First-principles data

Sr3BiO6 [R-3], Ba substituting for Sr (site 2 of 2), 16.7% Ba / HSE06 / density of states within about 0.4 eV of the Fermi level: 0.827 states/eV per atom
hexagonal Hf2Pt3Ni3 [P63/mmc, No. 194], Ti-on-Hf substitution (TiHf) (site 2 of 2), 1 in 12 / r2SCAN / density of states within about 0.4 eV of the Fermi level: 0.220 states/eV per atom
orthorhombic ZrPd3Ge2 [Pmc21, No. 26], Ti-on-Zr substitution (TiZr), 1 in 4 / HSEsol / density of states within about 0.4 eV of the Fermi level: 0.422 states/eV per atom
hexagonal MnIr3 [P63/mmc, No. 194] / HSEsol (remark: not the ground state) / density of states within about 0.4 eV of the Fermi level: 0.639 states/eV per atom / spin polarisation near the Fermi level: 36.54 % / largest spin moment on one atom: 3.924 μB
cubic Cr3Co [Pm-3n, No. 223] / r2SCAN / density of states within about 0.4 eV of the Fermi level: 0.899 states/eV per atom / spin polarisation near the Fermi level: 5.96 % / largest spin moment on one atom: 1.467 μB
tetragonal Pt2NiZn [P4/mmm, No. 123], Co-on-Ni substitution (CoNi), 1 in 8 / r2SCAN / density of states within about 0.4 eV of the Fermi level: 0.617 states/eV per atom / spin polarisation near the Fermi level: -43.17 % / net spin moment of the cell: 11.36 μB / largest spin moment on one atom: 2.295 μB
In4NAs3 [Amm2], neutral As vacancy (site 2 of 2), 32-atom cell / r2SCAN+D4 / density of states within about 0.4 eV of the Fermi level: 0.097 states/eV per atom
cubic ordered Mg0.5Zn0.5Ag [Fm-3m, No. 225], Ca-on-Mg substitution (CaMg), 1 in 8 / r2SCAN+rVV10+SOC / density of states within about 0.4 eV of the Fermi level: 0.265 states/eV per atom
W6PdIr [Pm-3] / PBEsol / density of states within about 0.4 eV of the Fermi level: 0.966 states/eV per atom / shear modulus (Hill average): 98.44 GPa / Young's modulus (Hill average): 267.6 GPa / highest zone-centre vibration of the computed cell: 250.5 cm⁻¹ / energy of mixing from W3Ir and W3Pd in the Pm-3n structure: 5.818 meV/atom / Poisson's ratio (Hill average): 0.359
tetragonal AgAl7 [P4/mmm, No. 123], neutral Ag vacancy (VAg), 32-atom cell / r2SCAN-L (remark: doubtful) / density of states within about 0.4 eV of the Fermi level: 0.372 states/eV per atom
tetragonal SrRu2GeP [I4mm, No. 107], Fe-on-Ru substitution (FeRu), 1 in 10 / optPBE-vdW / density of states within about 0.4 eV of the Fermi level: 0.490 states/eV per atom
Ti2InN [P63/mmc], Pt substituting for Ti, 1 in 16 / r2SCAN+rVV10 / density of states within about 0.4 eV of the Fermi level: 0.450 states/eV per atom
monoclinic Ta4V4Ga3Ge [P2/m, No. 10] / HSE06 / density of states within about 0.4 eV of the Fermi level: 0.482 states/eV per atom / energy of mixing from TaVGa and TaVGe in the Imma structure: -15.3 meV/atom
Ti3V2C5 [C2/m] / TASK / density of states within about 0.4 eV of the Fermi level: 0.323 states/eV per atom
HfZrV4 [F-43m], neutral Hf vacancy, 24-atom cell / AM05 / density of states within about 0.4 eV of the Fermi level: 1.448 states/eV per atom
Mg6RhIn2 [P31m], neutral In vacancy, 54-atom cell / HSE06 / density of states within about 0.4 eV of the Fermi level: 0.322 states/eV per atom
triclinic V3S5 [P1, No. 1], neutral S vacancy (Vac_S) (site 2 of 10), 32-atom cell / PBEsol / density of states within about 0.4 eV of the Fermi level: 0.464 states/eV per atom / spin polarisation near the Fermi level: 6.86 % / net spin moment of the cell: 0.399 μB / largest spin moment on one atom: 0.376 μB
Y7Co2Te2 [Imm2], P substituting for Te (8-fold site), 1 in 6 / PBEsol / density of states within about 0.4 eV of the Fermi level: 0.921 states/eV per atom
tetragonal Sc2ZrGaN [P4/mmm, No. 123], neutral Zr vacancy (VZr), 30-atom cell / PBEsol / density of states within about 0.4 eV of the Fermi level: 0.490 states/eV per atom
PuGe3 [Pm-3m], Si substituting for Ge, 4.17% Si / PBEsol (remark: not the ground state) / density of states within about 0.4 eV of the Fermi level: 1.453 states/eV per atom / spin polarisation near the Fermi level: 60.28 % / net spin moment of the cell: 38.45 μB / largest spin moment on one atom: 4.558 μB
cubic Fe2Al3Si [Fd-3m, No. 227], As-on-Al substitution (AsAl), 1 in 12 / HISS / density of states within about 0.4 eV of the Fermi level: 0.198 states/eV per atom
monoclinic ordered SnSe0.5S0.5Te [Pm, No. 6] / rVV10 / density of states within about 0.4 eV of the Fermi level: 0.292 states/eV per atom / energy of mixing from SnSTe and SnSeTe in the P21/m structure: 1.409 meV/atom
trigonal Ta2TiSi3C6 [P3m1, No. 156], neutral Si antisite on the Ta site (SiTa) (site 2 of 2), 36-atom cell / AM05 / density of states within about 0.4 eV of the Fermi level: 0.250 states/eV per atom
Ba4As [I4/m], neutral As vacancy, 25-atom cell / HSEsol / density of states within about 0.4 eV of the Fermi level: 0.915 states/eV per atom
trigonal Cu2Al3 [P-3m1, No. 164], Ta-on-Cu substitution (TaCu), 1 in 18 / HSE06 / density of states within about 0.4 eV of the Fermi level: 0.226 states/eV per atom
monoclinic Sc4BiTe2Se [P2/m, No. 10], Cl-on-Se substitution (ClSe), 1 in 4 / PBEsol / density of states within about 0.4 eV of the Fermi level: 0.600 states/eV per atom
triclinic ordered Si3.5Ge1.5C2 [P1, No. 1] / LDA / density of states within about 0.4 eV of the Fermi level: 0.105 states/eV per atom
Zr3Pd5 [P4/mmm], neutral Pd vacancy (site 1 of 3), 32-atom cell / r2SCAN+SOC / density of states within about 0.4 eV of the Fermi level: 0.561 states/eV per atom
triclinic Ti2Nb2C3 [P-1, No. 2], neutral Ti antisite on the Nb site (TiNb), 28-atom cell / LDA / density of states within about 0.4 eV of the Fermi level: 0.403 states/eV per atom
triclinic InAg8Te6 [P1, No. 1], middle pair / HSE06 / density of states within about 0.4 eV of the Fermi level: 0.252 states/eV per atom
tetragonal ZrTa2Nb3 [P4/mmm, No. 123], neutral N interstitial defect (N_i), 24-atom cell / r2SCAN / density of states within about 0.4 eV of the Fermi level: 1.233 states/eV per atom
monoclinic CaNiSi2 [C2/c, No. 15], Pb-on-Si substitution (PbSi) (4-fold site), 1 in 16 / vdW-DF2 / density of states within about 0.4 eV of the Fermi level: 0.429 states/eV per atom